DFT results

Q: What does LDA give for cubic Sr3SnO in Pm-3m (lattice fixed to that of Ca3SnO)?
A: The computed bandgap energy is 0.00 eV.

Task: estimate the LDA result for MnS in Fm-3m.
Answer: density 5.230 g/cm^3, average nearest-neighbor distance ⟨dNN⟩ 2.399 Å, cell length a 4.798 Å and mean distance d_avg of the 6 nearest atoms from the S site 2.399 Å
When MnS (α, cubic, Fm-3m) is measured, the density is 4 g/cm³ (298 K).